| crystal | system | method | mean bond length from Co to Br [Å] | mean bond length from Co to water [Å] | number of hydrogen bonds donated to the outer waters | number of hydrogen bonds accepted from the outer waters |
|---|---|---|---|---|---|---|
| [CoBr(H2O)5]⁺ in aqueous solution | octahedral quartet, three unpaired electrons | B3LYP-D4/C-PCM with 12 explicit outer waters | 2.640 | 2.146 | 10 | 6 |